HSE06 predicts that Sn2Hg2AgCu3S4Se4 [P1, no. 1] has a calculated VBM–CBM gap of 0.46 eV.

PBEsol predicts that MnInScSe3 (110) [Cmcm, no. 63] (11.1 Å slab) (remark: not the ground state) has a calculated VBM–CBM gap of 0.00 eV.

HSE06 predicts that Ga3Al3Zn2Ti4 [Cm, no. 8] has a calculated VBM–CBM gap of 0.00 eV.

BLYP gives AlBN2 [Pc] a calculated VBM–CBM gap of 2.94 eV.

rev-vdW-DF2 predicts that PtPdSb2 (10-10) [P-3m1, no. 164] (3.6 Å slab) has a calculated VBM–CBM gap of 0.00 eV.

HISS gives La4As2TeS (110) [Imma, no. 74] (12.2 Å slab) a calculated VBM–CBM gap of 0.00 eV.

PBEsol predicts that ZrRu [Cmcm] has a calculated VBM–CBM gap of 0.00 eV.

r²SCAN gives Sr2RuNiSi2 [P-4m2] a calculated VBM–CBM gap of 0.00 eV.

r²SCAN gives Al4Cu (110) [I4/mmm, no. 139] (6.0 Å slab) a calculated VBM–CBM gap of 0.00 eV.

HSE06 predicts that RhMoP (010) [Pnma, no. 62] (3.9 Å slab) has a calculated VBM–CBM gap of 0.00 eV.

HSE06 gives the (10-10) surface of Ti2CuAl3 [P63/mmc] (13.3 Å film) a calculated VBM–CBM gap of 0.00 eV.

r²SCAN+rVV10 gives AlV3Nb2 (10-10) [P6_3/mmc, no. 194] (4.2 Å slab) a calculated VBM–CBM gap of 0.00 eV.

HSE06 predicts that Bi3In3Se8 [R-3m, no. 166] has a calculated VBM–CBM gap of 0.00 eV.

HSE06 gives TlHgYMg (110) [F-43m, no. 216] (12.7 Å slab) a calculated VBM–CBM gap of 0.00 eV.

HSE06 gives HfCu2Tl2S4 (010) [C2/m, no. 12] (7.4 Å slab) a calculated VBM–CBM gap of 2.29 eV.

r²SCAN predicts that the (010) surface of V3W3Cr2 [Immm] (4.3 Å film) has a calculated VBM–CBM gap of 0.00 eV.

PBEsol gives a (110) film of Zr2Al3 (about 9 Å thick ({210} on the underlying cubic axes)) a calculated VBM–CBM gap of 0.00 eV.

BLYP predicts that RbPtF6 [R-3m] has a calculated VBM–CBM gap of 0.00 eV.

PBEsol gives a (110)-oriented film of AuPd2Ca3 (~7 Å thick) a calculated VBM–CBM gap of 0.00 eV.

HSE06 predicts that a (110) film of Hf5RuRh4 (about 9 Å thick, with Co for the outermost Rh) has a calculated VBM–CBM gap of 0.00 eV.

HSE06 gives PtGdP (11-20) [P-6m2, no. 187] (4.1 Å slab) a calculated VBM–CBM gap of 0.00 eV.

HSE06 predicts that BiSrAsS6 [P312, no. 149] has a calculated VBM–CBM gap of 0.80 eV.

HSE06 gives Au3Lu (100) [Pmmn, no. 59] (4.9 Å slab) a calculated VBM–CBM gap of 0.00 eV.

HSE06 predicts that K2CsI3 [I4/mmm, no. 139] has a calculated VBM–CBM gap of 4.78 eV.